Computed values

Calculations on a (11-20)-oriented surface of SrPtAs (P-6m2, #187) (10.6 Å thick layer) with PBEsol yield a surface energy of 1.02 J/m². With HISS, we obtain for an isolated sheet of Sb₂S₂Te (R3m, #160) (number of layers: 2) (remark: doubtful) an electron affinity of 3.96 eV. With LDA, we obtain for an isolated sheet of MoO₂Cl₂ (molybdenum dichloride dioxide) an electron affinity of 5.96 eV. Calculations on an isolated sheet of ZrTe₂ (zirconium ditelluride) (R-3m, #166) (1 ML) with LDA yield a theoretical band gap of 0.00 eV. Calculations on Co6PdNi (P3m1) with PBEsol yield a net magnetic moment of 1.35 μB per atom. Calculations on the (11-20) surface of BaGeOsO6 (P312) (10.3 Å film) with r²SCAN yield a surface energy of 0.49 J/m². Calculations on neutral V_P (next to 1 Nb and 5 Ta) in Ta₄NbWP₆ (Imm2, #44) (calculated in a cell of 36 atoms) with r²SCAN yield a density of states within about 0.4 eV of the Fermi level of 0.338 states/eV per atom. Calculations on neutral V_Ba (next to 3 Pd) in Ba₈Pd₃Cu (R-3m, #166) (calculated in a cell of 24 atoms) with r²SCAN yield a density of states within about 0.4 eV of the Fermi level of 0.710 states/eV per atom. Calculations on neutral V_Ge in La₂RhAl₄Ge₂ (C2/m, #12) (calculated in a cell of 36 atoms) with r²SCAN yield a density of states within about 0.4 eV of the Fermi level of 0.423 states/eV per atom. Calculations on FrAgSnCl₄F₂ (C2, #5) with SOGGA (remark: doubtful: the cell and its end members may not have kept one structure) yield an energy of mixing from FrAgSnF6 and FrAgSnCl6 in the P312 structure of -24.49 meV/atom. Calculations on Bi substituting for Te in Ge2STe (R3m) (25% Bi) with WC yield a theoretical gap between filled and empty levels of 0.000 eV. Calculations on Cd_In in Mg₆PtIn₂ (P31m, #157) (sublattice concentration 1/12) with PBEsol yield a substitution energy of 0.11 eV.